r²SCAN predicts that orthorhombic Hf3ZrCo2 (Pmc21, orthorhombic) has a formation energy of -0.2 eV per atom.
HSE06 gives a substitutional iron impurity at the copper site (next to 10 Cu and 2 In) in cubic Cu7In (Fm-3m, cubic) (substituted fraction x = 1/28) a density of states within about 0.4 eV of the Fermi level of 0.201 states/eV per atom, a spin polarisation near the Fermi level of -8.43 % and a largest spin moment on one atom of 3.076 μB.